DFT results

Q: What does SG4 give for a (1 0 0)-oriented surface of Pd7In (space group I4/mmm) (3.9 Å thick film)?
A: The density of states within about 0.2 eV of the Fermi level is 1.655 states/eV per atom.

Task: estimate the SevenNet-0 (machine-learned potential) result for a (1 0 0)-oriented surface of CuIn2PSe2 (space group I-4m2) (8.2 Å thick film).
Answer: surface energy 0.40 J/m²

Q: What does vdW-DF-cx give for a (0 0 1)-oriented surface of Na2IrO4 (space group C2/m) (15.7 Å thick film)?
A: The magnetic moment is 0.14 μB per atom.

Q: What does hybrid DFT (HSE06) give for PdGeS (space group Pca21)?
A: The calculated widest gap near the Fermi level is 0.525 eV and the calculated gap between filled and empty levels is 0.525 eV.